Simulation summary

compound, symmetry, method, result
SrPdAl11, C2/m, r2SCAN meta-GGA, ρλ figure of merit along the worst transport axis 17.7 ×10⁻¹⁶ Ω m²
CaYPtGa, "Amm2, no. 38", r2SCAN meta-GGA, D(EF) with spin-orbit interaction 0.65 per eV per atom
Zn₃BeSe₄, "I-42m, no. 121", r2SCAN meta-GGA, elastic constant C11 99.5 GPa; elastic constant C12 53.4 GPa; elastic constant C13 53.4 GPa; elastic constant C33 98.4 GPa; elastic constant C44 46.9 GPa; elastic constant C66 47.1 GPa
Sr2Zn15Ga2, R-3m, r2SCAN meta-GGA, ε′(633 nm) -15; imaginary part of the dielectric constant at a wavelength of 633 nm 40
SrNb₄Se₈, "C2/m, no. 12", r2SCAN+rVV10, Sr-4d N(EF) per eV per Sr atom 0.015; Nb-4d N(EF) per eV per Nb atom 0.16; Se-4p N(EF) per eV per Se atom 0.025
C₁₃H₉ClN₂O₄, "P-1, no. 2", r2SCAN+rVV10, atomic volume 9.8 A^3/atom
C18H18BNO, P-1, r2SCAN+rVV10, electron mass 18° off the [110] direction 5.8 mₑ; me* at 27° from the (010) plane normal 6.8 mₑ; electron mass 9° off the [1−1−1] direction 13 mₑ
Ti₅WIn₂, "I4/mmm, no. 139", r2SCAN meta-GGA, largest sphere-integrated spin magnetic moment 1.08 Bohr magnetons
AgNb₃S₆, "P6₃/mcm, no. 193", r2SCAN meta-GGA, shear elastic modulus 27.7 GPa; modulus of elasticity in tension 72.5 GPa; lateral contraction ratio ν 0.31; mass density 4.83 g/cc; bulk modulus (K) 52.6 GPa; universal anisotropy factor AU 4.8
BaCaZn2, Amm2, r2SCAN meta-GGA, Ba-5d N(EF) per eV per Ba atom 1.10; Ca-3d N(EF) per eV per Ca atom 0.57; Zn-3d N(EF) per eV per Zn atom 0.006
NiAuSe4, P2/m, r2SCAN meta-GGA, mean net atomic charge of Ni from Bader analysis 0.58 e; mean net atomic charge of Au from Bader analysis 0.16 e; mean net atomic charge of Se from Bader analysis -0.18 e
TiCo₃B₂, "P6/mmm, no. 191", r2SCAN meta-GGA, bulk modulus B 261 GPa